Computed values

When VCr3 (Immm) is calculated with DFT-PBEsol, the density of states within about 0.4 eV of the Fermi level is 0.607 states/eV per atom and the highest zone-centre vibration of the computed cell is 344.2 cm⁻¹.